Calculated properties

Within LAK on r2SCAN geometries, an O atom (bonded to 2 Ga and 1 Zn at 1.84 to 1.99 Å) in amorphous InGaZnO$_{4}$ with a low mass density of 5.24 g cm⁻³ (defect-free, quenched sample 2) (remark: such values missed their lab check; a learned potential made the glass) is found to have a ¹⁷O quadrupole coupling constant (C_Q) of 5.05 MHz.